Calculated properties

* PtGe₂/Si(001): DFT-r2SCAN interface energy 0.454 J m⁻²
* In/CdSe(101̄0): DFT-r2SCAN interface energy -0.113 J m⁻²